Computed values

formula	symmetry	system	theory	remark	result
Al2BiLaO6	#121	-	DFT-PBE	-	volume 11 Å³ per atom
Ba3Si4	P42/mnm	+1.5% biaxial strain in the (110) plane, other dimensions held	DFT-PBEsol	-	mean distance to the nearest neighbour 2.831 Å; shortest distance from Si to its first shell of neighbours 2.425 Å; longest distance from Si to its first shell of neighbours 2.437 Å
TiZrNbO6	#156	-	DFT-PBE	-	volume 10 Å³ per atom
W2Nb4C3	#12	-	DFT-r2SCAN	-	formation energy -0.4 eV per atom
AgAu	#59	-	DFT-PBEsol	-	volume 17 Å³ per atom
ZrHf2S6	#12	+0.5% biaxial strain in the (001) plane	DFT (LDA)	doubtful	electron effective mass 0.56 electron masses
ZrMoRu2N2	P4mm	-	DFT (LDA)	-	lattice constant a 2.961 Å; lattice constant c 8.382 Å; density 9.431 g/cm³; mean distance to the nearest neighbour 2.049 Å
SrPb2Zr2Nb2O12	R-3m	-	SevenNet-0+D3(BJ) (machine-learned potential)	-	volume 14 Å³ per atom